First-principles data

Compound & Space group & Case & Functional & Remark & Result \\
\hline
Mg$_{2}$InTaO$_{6}$ & R3, #146 & - & r2SCAN & signs depend on the cell's orientation & second-harmonic coefficient (d33) -5.02 pm/V; second-harmonic coefficient (d22) 1.47 pm/V; second-harmonic coefficient (d11) 0.71 pm/V; second-harmonic coefficient (d31) -0.47 pm/V \\
MnAlIrO$_{6}$ & P$\bar{3}$1c, #163 & at 300 K & r2SCAN+U & metallic, and in good metals electrons carry most of the heat; the lattice part leaves out scattering by electrons, so may be too high & lattice thermal conductivity (a) 11 W/(m K); lattice thermal conductivity (b) 11 W/(m K); lattice thermal conductivity (c) 7.6 W/(m K) \\
CuTaO3F & P-1 & at 600 K & r2SCAN & - & lattice thermal conductivity (a) 4.8 W/(m K); lattice thermal conductivity (b) 2.9 W/(m K); lattice thermal conductivity (c) 4.3 W/(m K) \\
CuCo$_{2}$(PO$_{4}$)$_{2}$ & P$\bar{1}$, #2 & - & r2SCAN+U & - & rms displacement along one axis at 298 K (Cu) 0.082 Å; rms displacement along one axis at 298 K (Co) 0.082 Å; rms displacement along one axis at 298 K (P) 0.069 Å; rms displacement along one axis at 298 K (O) 0.089 Å \\
Ba$_{7}$Sn(BO$_{3}$)$_{6}$ & R$\bar{3}$, #148 & at 600 K & r2SCAN & - & frequency below which heat is carried (50%) 37 cm-1; frequency below which heat is carried (90%) 126 cm-1 \\
hexagonal K$_{2}$SiF$_{6}$ & - & - & r2SCAN & - & largest Pockels coefficient 0.32 pm/V; largest n3r 0.85 pm/V; largest n3r over the permittivity along the field 0.15 pm/V \\
BaReH$_{9}$ & P6$_{3}$/mmc, #194 & free carriers (electrons) & HSE06+SOC & - & Seebeck coefficient at 900 K (doping 1e+18 per cm³) -707 μV/K; Seebeck coefficient at 900 K (doping 1e+19 per cm³) -509 μV/K; Seebeck coefficient at 900 K (doping 1e+20 per cm³) -315 μV/K; Seebeck coefficient at 900 K (doping 1e+21 per cm³) -147 μV/K \\
BaSrMgBi$_{2}$ & Cmc2$_{1}$, #36 & free carriers (electrons) & r2SCAN+SOC & The undoped crystal's own electrons and holes change the coefficient by 10 μV/K or more up to 10¹⁹ per cm³ at 600 K and up to 10¹⁹ at 900 K, and the second set's often at heavier doping and lower temperature too. Those values hang on the gap, and on giving electrons and holes the same relaxation time. r2SCAN usually makes a gap too narrow. HSE06 gives these bands a gap of 0.32 eV & Seebeck coefficient at 600 K (doping 1e+18 per cm³) -162 μV/K; Seebeck coefficient at 600 K (doping 1e+19 per cm³) -263 μV/K; Seebeck coefficient at 600 K (doping 1e+20 per cm³) -110 μV/K \\